Simulation summary

crystal; space group; method; remark; harmonic average of the effective mass of holes over crystal directions [mₑ]
K4HgP2; R-3m; GGA-PBEsol; doubtful; 2.245